TASK gives interstitial-type H defect near the boundary of non-crystalline HfO2 on non-crystalline In2O3 (3.4 Å from interface 1 in a-HfO2, bonded to 1 O for q = +1 and to 2 Hf for q = -1) (remark: one site in one model; shallow levels aren't counted; its depth differs with its charge) a stable charge q between the valence and conduction band edges of a-In2O3 of 1 e.